cubic Re2WTi (space group Fm-3m) / r²SCAN / volume: 15.1 Å³ per atom